Computed values

Compound; Symmetry; Theory; Remark; Density of states within about 0.2 eV of the Fermi level [states/eV per atom]; Mean Fermi velocity [10⁵ m/s]; Spin polarisation near the Fermi level [%]; Largest spin moment on one atom [μB]
ZnCoMn2; P4mm, tetragonal; GGA-PBEsol; doubtful; 0.935; 1.466; 62.94; 2.224